Computed values

Calculations on EuIn2 in #74 with MACE-MPA-0 (machine-learned potential) yield a compression modulus of 37 GPa. Calculations on CrMn2Pt in #225 with PET-OMat-S (machine-learned potential) yield a compression modulus of 143 GPa. Calculations on Ir2PtNi in #25 with MACE-MPA-0 (machine-learned potential) yield a compression modulus of 300 GPa. Calculations on Hg5CdS3Se3 in #156 with PET-OMat-S (machine-learned potential) yield a compression modulus of 45 GPa. With SevenNet-0 (machine-learned potential), we obtain for TlNbO4 in P2/c a compression modulus of 121 GPa. Calculations on Hf2Zr2CN3 in P3m1 with MACE-MPA-0 (machine-learned potential) yield a compression modulus of 249 GPa. Calculations on HfMnIr2Co2Al2 in #115 with MACE-MPA-0 (machine-learned potential) yield a compression modulus of 196 GPa. With PET-OMat-S (machine-learned potential), we obtain for Sr2CoPd3Al4 in P-4m2 a compression modulus of 74 GPa. With BEEF-vdW, we obtain for Cd2GeO4 in #139 a compression modulus of 143 GPa. Calculations on Ga2AlB2N5 in #160 with PET-MAD-S 1.6 (machine-learned potential) yield a compression modulus of 241 GPa. Calculations on BaPb3S4 in #65 with DFT (PBEsol) yield a compression modulus of 56 GPa. With PET-MAD-S 1.6 (machine-learned potential), we obtain for HfTiC in #129 a compression modulus of 180 GPa. Calculations on Hg2Zn3Se3Te2 in R3m with Stillinger-Weber (force field) yield a compression modulus of 59 GPa. With rVV10, we obtain for Te2SbAsCl2 in #8 (using the Te2BiAsCl2 cell parameters) a compression modulus of 24 GPa. With HSE06 hybrid DFT, we obtain for Ca2YS3 in #164 a compression modulus of 72 GPa. With r2SCAN meta-GGA, we obtain for YHfGe in #129 a compression modulus of 92 GPa. With MACE-MPA-0 (machine-learned potential), we obtain for HfCdGa2 in #123 (using the HfZnGa2 cell parameters) a compression modulus of 193 GPa. Calculations on Hf2MnCo3 in #194 with PET-OMat-S (machine-learned potential) (remark: not the ground state) yield a compression modulus of 160 GPa. Calculations on SnCdS2 in #164 with r2SCAN meta-GGA yield a compression modulus of 68 GPa. Calculations on Cd5OSe4 in #119 with r2SCAN meta-GGA yield a compression modulus of 59 GPa. With SevenNet-l3i5 (machine-learned potential), we obtain for Al4Nb3C6 in #166 a compression modulus of 203 GPa. With PET-MAD-S 1.6 (machine-learned potential), we obtain for Ga5N2PSb2 in R3m a compression modulus of 73 GPa. With SevenNet-l3i5 (machine-learned potential), we obtain for CoP2O6 in #162 (remark: not the ground state) a compression modulus of 161 GPa. Calculations on LuScSi2 in #38 with HSE06 hybrid DFT yield a compression modulus of 104 GPa. With MACE-MPA-0 (machine-learned potential), we obtain for SrIn5O8 in #216 a compression modulus of 112 GPa. Calculations on Tl4HClBr2 in #10 with PET-OMAD-S (machine-learned potential) yield a compression modulus of 19 GPa. With PET-MAD-S 1.6 (machine-learned potential), we obtain for BaCaMg4Bi4 in Cmme a compression modulus of 36 GPa. With PET-OMat-S (machine-learned potential), we obtain for ordered La4SbTe2Se0.5S0.5 in #12 a compression modulus of 56 GPa. Calculations on CrCu3 in #139 with r2SCAN meta-GGA yield a compression modulus of 139 GPa. Calculations on FeSbO4 in I41md with PET-OMat-S (machine-learned potential) yield a compression modulus of 175 GPa. Calculations on Pt3Ni4Cu in I4/mmm with EAM (force field) yield a compression modulus of 196 GPa. With r2SCAN meta-GGA, we obtain for Sr2Zr2N5 in #123 a compression modulus of 116 GPa.